{"compound": "lone Ag adatom at a square-microfaceted A step on Ti(0001)", "method": "RPBE", "remark": "the same calculation in r2SCAN+rVV10 missed its lab check on metal adatoms", "adsorption energy at the step's foot, from the free atom (negative if bound) [eV]": -2.770}
{"compound": "lone Co adatom at a square-microfaceted A step on Re(0001)", "method": "RPBE", "remark": "the same calculation in r2SCAN+rVV10 missed its lab check on metal adatoms; functionals disagree on its spin", "adsorption energy at the step's foot, from the free atom (negative if bound) [eV]": -4.642}
{"compound": "a single Ni adatom at a B step (with a triangular microfacet) of Pd(111)", "method": "PBEsol", "remark": "the same calculation in r2SCAN+rVV10 missed its lab check on metal adatoms; the program warned about an electronic state", "adsorption energy at the step's foot, from the free atom (negative if bound) [eV]": -4.784}